DFT results

S on Ge's site next to interstitial O in diamond-cubic Ge in Fd-3m (at the measured lattice, charge +1, spin 1/2, about C1 symmetry, nucleus: Ge with 4 Ge at 2.44 to 2.45 Å, 3.92 Å from the atom with the most spin) was studied in r²SCAN on HSE06 geometries (remark: the isotropic part lacks core polarization), where its a_iso(⁷³Ge) equals -24.5 MHz and its anisotropic ⁷³Ge hyperfine coupling constant b (A∥ = a + 2b) equals -1.53 MHz.